r2SCAN with HSE06 band edges gives Ca on GaN(0001) (remark: this method failed its lab check) a Schottky barrier Φn of 1.06 eV and a Schottky barrier Φp of 2.10 eV.
r2SCAN with HSE06 band edges gives the interface between Pt₂Si and AlN(0001) (remark: this method failed its lab check) a Schottky barrier Φn of 3.14 eV and a Schottky barrier Φp of 2.47 eV.
r2SCAN+rVV10 with HSE06 band edges predicts that TiAl(101) on top of YNbO₄(22-1) (remark: this method failed a lab check: a barrier's change between two metals on one substrate) has a Schottky barrier Φn of 1.01 eV and a Schottky barrier Φp of 4.17 eV.
r2SCAN+rVV10 with HSE06 band edges gives P63/mmc Sm(0001) on F-43m HfPdSn(110) (remark: this method failed a lab check: a barrier's change between two metals on one substrate; 4f levels left out) a Schottky barrier Φn of 0.19 eV and a Schottky barrier Φp of 0.39 eV.
r2SCAN with HSE06 band edges gives the interface between Mg₃La and 6H-SiC(000-1) (remark: this method failed its lab check) a Schottky barrier Φn of 0.92 eV and a Schottky barrier Φp of 1.98 eV.
r2SCAN with HSE06 band edges predicts that the interface between TaMoN and diamond(001) (remark: this method failed its lab check) has a Schottky barrier Φn of 4.42 eV and a Schottky barrier Φp of 0.88 eV.
r2SCAN+rVV10 with HSE06 band edges gives the interface between Au(111) and LiYF₄(112) a Schottky barrier Φn of 5.00 eV.
r2SCAN+rVV10 with HSE06 band edges predicts that Ti₃B₄(001) on top of KI(100) (remark: this method failed a lab check: a barrier's change between two metals on one substrate) has a Schottky barrier Φn of 0.31 eV and a Schottky barrier Φp of 4.40 eV.
r2SCAN with HSE06 band edges predicts that the interface between TiCu and GaN(000-1) (remark: this method failed its lab check) has a Schottky barrier Φn of -0.15 eV and a Schottky barrier Φp of 3.30 eV.
r2SCAN+rVV10 with HSE06 band edges gives Mo₃Ga(100) on top of AlGaN₂(010) [wurtzite (10-10)] (remark: this method failed a lab check: a barrier's change between two metals on one substrate) a Schottky barrier Φn of 1.82 eV and a Schottky barrier Φp of 2.57 eV.
r2SCAN with HSE06 band edges predicts that the interface between TiB₂ and InAlP₂(001) (remark: this method failed a lab check: a barrier's change between two contacts on one III–V crystal; this method failed a lab check: a barrier's change between two nitrides or other such compounds on Si or Ge) has a Schottky barrier Φn of 1.06 eV and a Schottky barrier Φp of 1.17 eV.
r2SCAN with HSE06 band edges predicts that the interface between Nb₃Au and β-Ga₂O₃(001) (remark: this method failed its lab check) has a Schottky barrier Φn of 0.05 eV and a Schottky barrier Φp of 4.13 eV.
r2SCAN with HSE06 band edges predicts that Pb on ZnO(10-10) (remark: this method failed its lab check) has a Schottky barrier Φn of 0.00 eV and a Schottky barrier Φp of 2.50 eV.
r2SCAN+rVV10 with HSE06 band edges predicts that Cr₂AlC(0001) on top of Mg₂Ge(111) (remark: this method failed a lab check: a barrier's change between two metals on one substrate) has a Schottky barrier Φn of -0.19 eV and a Schottky barrier Φp of 0.61 eV.
r2SCAN+rVV10 with HSE06 band edges gives Ti₃AlN(111) on top of trigonal La₂O₃(0001) (remark: this method failed a lab check: a barrier's change between two metals on one substrate) a Schottky barrier Φn of 1.23 eV and a Schottky barrier Φp of 4.04 eV.
r2SCAN with HSE06 band edges gives TiSi2 on InAlP2(001) (remark: this method failed a lab check: a barrier's change between two contacts on one III–V crystal; this method failed a lab check: a barrier's change between two nitrides or other such compounds on Si or Ge) a Schottky barrier Φn of 0.94 eV and a Schottky barrier Φp of 1.29 eV.
r2SCAN+rVV10 with HSE06 band edges gives Y₂BiO₂(101) on top of BaSi₂O₅(100) (remark: this method failed a lab check: a barrier's change between two metals on one substrate) a Schottky barrier Φn of 1.50 eV and a Schottky barrier Φp of 5.18 eV.
r2SCAN with HSE06 band edges predicts that MoSi2 on AlGaN2(000-1) (remark: this method failed its lab check) has a Schottky barrier Φn of 0.72 eV and a Schottky barrier Φp of 3.46 eV.
r2SCAN+rVV10 with HSE06 band edges predicts that Ru(0001) on SnO2(110) (rutile structure) has a Schottky barrier Φn of 0.05 eV.
r2SCAN with HSE06 band edges gives the interface between PdZn and Ge(001) (remark: this method failed its lab check) a Schottky barrier Φn of 0.59 eV and a Schottky barrier Φp of 0.06 eV.
r2SCAN with hybrid band edges predicts that amorphous Tm₀.₉Nb₀.₁O₁.₆/Ge (remark: a learned potential made the glass; this method failed its lab check; 4f levels left out) has a conduction band offset (Tm₀.₉Nb₀.₁O₁.₆ minus Ge) of 2.517 eV and a valence band offset (barrier for holes from Ge into Tm₀.₉Nb₀.₁O₁.₆) of 2.496 eV.
r2SCAN with HSE06 band edges gives PdGa on ZnTe(110) (remark: this method failed its lab check) a Schottky barrier Φn of 1.25 eV and a Schottky barrier Φp of 0.71 eV.
r2SCAN+rVV10 with HSE06 band edges gives the interface between Pd(001) and Si₂N₂O(010) a Schottky barrier Φn of 4.49 eV.
r2SCAN with HSE06 band edges gives the interface between La₅Si₃ and Si(111), with Er segregated at the interface (remark: this method failed its lab check; 4f levels left out) a Schottky barrier Φn of 0.30 eV and a Schottky barrier Φp of 0.82 eV.
r2SCAN+rVV10 with HSE06 band edges gives Hf(10-10) on top of YN(100) (remark: this method failed a lab check: a barrier's change between two metals on one substrate) a Schottky barrier Φn of -0.28 eV and a Schottky barrier Φp of 1.34 eV.
r2SCAN+rVV10 with HSE06 band edges gives P4/nmm PaAs2(101) on R-3m La2GeI2(0001) (remark: this method failed a lab check: a barrier's change between two metals on one substrate) a Schottky barrier Φn of 0.07 eV and a Schottky barrier Φp of 0.57 eV.
r2SCAN with HSE06 band edges gives the interface between La and AlGaN₂(10-10) (remark: this method failed its lab check) a Schottky barrier Φn of 1.62 eV and a Schottky barrier Φp of 2.56 eV.
r2SCAN with HSE06 band edges predicts that the interface between Mo and CdS(10-10) (remark: this method failed a lab check: a barrier's change between two contacts on one III–V crystal; this method failed a lab check: a barrier's change between two nitrides or other such compounds on Si or Ge) has a Schottky barrier Φn of 0.03 eV and a Schottky barrier Φp of 2.14 eV.
r2SCAN+rVV10 with HSE06 band edges gives TiC(100) on top of K₂PdCl₆(100) (remark: this method failed a lab check: a barrier's change between two metals on one substrate) a Schottky barrier Φn of 0.29 eV and a Schottky barrier Φp of 1.85 eV.
r2SCAN with HSE06 band edges predicts that the interface between CoSi₂ and Si(001), with Ba segregated at the interface (remark: this method failed its lab check) has a Schottky barrier Φn of 0.30 eV and a Schottky barrier Φp of 0.82 eV.
r2SCAN+rVV10 with HSE06 band edges predicts that Sr(10-10) on top of Te₂SO₇(010) (remark: this method failed a lab check: a barrier's change between two metals on one substrate) has a Schottky barrier Φn of 1.66 eV and a Schottky barrier Φp of 3.17 eV.
r2SCAN+rVV10 with HSE06 band edges gives monolayer α-In2Se3 (octahedral In down) on Ru(10-10) (remark: the sheet didn't stay whole; this method failed a lab check: a barrier's change between two contacts, against spectra) a Schottky barrier Φn of -0.03 eV and a Schottky barrier Φp of 1.568 eV.